formula; space group; system; method; remark; result
C–H activation step C5H6(a) → C5H5(a) + H(a) on platinum (111); -; -; r2SCAN+rVV10//rev-vdW-DF2; the same calculation in rev-vdW-DF2 missed its lab check; "Ea from the adsorbed reactant 0.79 eV; apparent activation barrier, referenced to the gas-phase reactant -2.03 eV"
H3PO4-induced splitting of GaF2(H2O)-NHGa(OH)2(H2O) (GaN model cluster) at its Ga–N bond under aqueous conditions; -; 3 further explicit waters, etchant at 1 mol/L, a path on which the metal first binds the new group; LC-ωPBE-D3(BJ)/SMD//B3LYP-D4; "this method missed its lab check; the change with temperature is unreliable; the metal has fewer neighbors than in many solids, so may react far more easily than its film; the metal may hold too few waters; ωB97M-V's barriers on metals are below measured ones; forms with a further bridge, which can be much lower, were left out"; "log₁₀(k_TST/s⁻¹) per bond (80 °C, [etchant] = 1 M) 2.5; log₁₀(k_TST/s⁻¹) per bond (160 °C, [etchant] = 1 M) 4.4"
pristine (10-10) face of GaN; -; ordered monolayer of the phosphonic acid C11H25O4P (R-PO(OH)2 → RPO3H* + H*, R = 11-hydroxyundecyl, H* on a surface anion); rev-vdW-DF2; "not checked against measurements; a small difference, which magnifies errors; at one density or more, protons moved, so the layer isn't quite the equation's product"; "differential reaction energy per molecule from 2.43 to 3.04 molecules/nm² (negative = favorable) -6.6 eV; differential reaction energy per molecule from 3.04 to 4.06 molecules/nm² (negative = favorable) -2.7 eV"
amorphous In-Ga-Zn-O (In:Ga:Zn = 1:3:6); -; "O vacancy holding one H (charge 0; as H on metal; the missing O was bonded to 4 Zn; nearest metals Zn at 1.8 Å, Zn at 2.2 Å, Zn at 2.8 Å, Zn at 2.9 Å and In at 3.4 Å)"; HSE06; "not checked against measurements; a learned potential made the glass; it may ionize in a larger cell"; ΔE vs. the mean of the q+1 and q−1 charge states (state q never stable if ΔE > 0) 1.31 eV
4H-SiC; -; silicon on the carbon site next to substitutional boron on the carbon site, 4H polytype, charge 0, spin 1/2, on the quasi-cubic site of C and the quasi-cubic site of C, about C1 symmetry, nucleus: B with 4 Si at 1.92 to 1.98 Å, part of the defect and with the most spin; PBEsol on HSE06 geometries; -; "isotropic hyperfine parameter a for ¹¹B 16.1 MHz; dipolar hyperfine coupling T of ¹¹B (A∥ = a_iso + 2T) 13.4 MHz; CQ(¹¹B) 1.21 MHz; net spin within the atom's Voronoi cell 0.194 electrons"
zinc-blende GaAs; -; gallium vacancy next to substitutional beryllium on the gallium site, charge -1, Cs symmetry; PBEsol at r2SCAN's lattice; the ground state's spin is unsure; ⟨d(Be–As)⟩ (defect Be, 4 neighbors, 64-site cell, 1 k-point) 2.303 Å
a bilayer of PtSSe (S-Pt-Se from the bottom) on PtS2 in AbC CbA stacking; -; sites lettered from the bottom, anions in capitals, strained to a common lattice; r2SCAN+rVV10; not checked against measurements; "energy difference relative to the AbC AcB stacking configuration 106.48 meV per unit cell; perpendicular distance between facing atomic planes of neighbouring layers 3.730 Å; potential step (top vacuum minus bottom vacuum) 719.9 mV"
Ba,W co-doped antipolar orthorhombic Pbca HfO2 with 3.12% Ba and 3.12% W on the cation sites; -; stress-free, one quasi-random Hf30BaWO64 cell; r2SCAN+rVV10; -; V/N_cation 33.26 Å³
cubic hafnium nitride (HfN); No. 225; Sb impurity, rich limits set by the pure elements or spontaneous vacancies, ignoring other compounds; r²SCAN; not checked against measurements; "equilibrium activation energy for diffusion by the interstitial mechanism, relative to its most stable site (Hf-rich limit) 9.21 eV; equilibrium activation energy for diffusion by the interstitial mechanism, relative to its most stable site (N-rich limit) 9.90 eV"
Si(110) surface with each topmost Si atom bonded to one H atom; -; etch step Cl2(g) → Cl (on the site's neighbour Si) + Cl (on the site's own Si), with the surface's Si-Si parted (the first reaction of Cl2 near the Si-Si back bond of (*Si)(*SiH)2SiH), 1.25 nm² cell; r2SCAN+rVV10; its k-points omit Γ, so the gap may be too wide; "HOMO level of the slab before the etch step (E_vac = 0) -5.31 eV; E_LUMO − E_vac of the slab before reaction -3.23 eV"
Si0.5Ge0.5(100), dimers OH-terminated on Si and H-terminated on Ge, alternating sides along the row; -; "band of the bend of GeH bonded to Ge and two Si (the lower in wavenumber of 2 such; one mode per cell) at the reacting site after the step O-H* + MoO2Cl2 → O-MoO2Cl* + HCl, 1.2 nm² cell"; PBEsol; "not checked against measurements; one random arrangement of the alloy; the product may have lower forms"; infrared intensity per cell for polarization perpendicular to the surface 0.0 km/mol
fcc Rh Σ7 (321)[-111] symmetrical tilt boundary containing Mg; -; substituting on the most compressed Rh site, one solute atom per 0.81 nm²; r²SCAN; this method missed its lab check; E_seg vs. substitutional solute in bulk Rh (E_seg < 0: segregation favored) 0.08 eV
Al(C2H5)F* → Al(C2H5)* + F* on the Al-terminated NiAl(100) surface; -; -; RPBE//rev-vdW-DF2; -; Ea from the adsorbed reactant 0.32 eV
ZnF2(110) with a single extra ZnF2 formula unit; -; reaction Zn(TMEDA)* + 2 F* → ZnF2(TMEDA)(g) (TMEDA = tetramethylethylenediamine) at the added Zn atom (originally bonded to 5 F), 1.65 nm² cell; r2SCAN+rVV10; not checked against measurements; ΔE_des of the etch product 3.19 eV
a-InZnO (In:Zn = 2:1); -; O atom (neighbours Zn at 2.04 Å (which has 4 O), In at 2.14 Å (6 O), In at 2.15 Å (5 O), In at 2.17 Å (5 O)), defect-free, quenched sample 5, 1 eV broadening, energy scale calibrated to ZnO's measured peak; r2SCAN with half a core hole; "not checked against measurements; a learned potential made the glass"; "peak absorption cross section at the oxygen K edge (1st peak out of 4) 0.91 Mb; O K-edge XAS peak cross-section (peak 2 of 4) 0.76 Mb; peak absorption cross section σ_peak at the oxygen K edge (3rd peak out of 4) 0.90 Mb; absolute height of the 4th of 4 oxygen K-edge XAS peaks 0.44 Mb"
2H-MoS2 (space group P63/mmc) with Nb replacing 3.12% of the Mo atoms (5.8×10²⁰ cm⁻³); -; bulk layered crystal, periodic array of neutral dopants, at the undoped r2SCAN+rVV10 lattice, no spin-orbit coupling; LAK on r2SCAN+rVV10 geometries; the same calculation in HSE06 missed its lab check; "m*_opt (holes) 0.854 m_0; unscreened Drude plasma energy 0.965 eV"